DFT results

With DFT (r2SCAN), we obtain for HfZr₂Ir₂PdAl₃ in Amm2 an unscreened Drude ħω_p of 3.73 eV, a lowest principal unscreened plasma frequency of 1.84 eV, a lowest volume plasmon energy E_p of 17.08 eV, an α_s (opaque sample) of 44 %, a T_lum (film thickness 10 nm) of 17 % and a width of the photon-energy range with hyperbolic dispersion of 0.08 eV.